HISS gives a Si vacancy near the interface of SiO2 on Si0.75Ge0.25(001) strained to Si (0.9 Å into the Si0.75Ge0.25 from interface 1) (remark: one site in one model; one charge is only metastable; the defect moves or rebonds away from this site; includes a wider rearrangement of the stack; its rebonding leaves an atom further out short of a bond; the same calculation in HSE06 missed its lab check) a -1/-2 trap level above the Si0.75Ge0.25 valence band edge of 1.26 eV.